GGA-PBEsol run on Mo2Ta (space group Fmmm) finished: volume = 16 Å³/atom
PBE0@PBE run on CaI2 (space group Pnnm) finished: calculated band gap = 5.4 eV; vs experiment: CaI2 (P-3m1): band gap = 6.0 eV
GGA-PBEsol run on YZr3B8 (space group P6/mmm) finished: energy of formation = -1.0 eV/atom
GW (G0W0@PBE) run on AlBN2 (space group P3m1) finished: calculated smallest direct gap = 6.477 eV